Computed values

Formula; Space group; System; Method; Mean atomic volume [Å³/atom]
NbNiSi₄; #22; -; SCAN; 14
MnFePtNi₉; #99; (110) biaxial strain, ε = -0.8%; MACE-MPA-0 (machine-learned potential); 11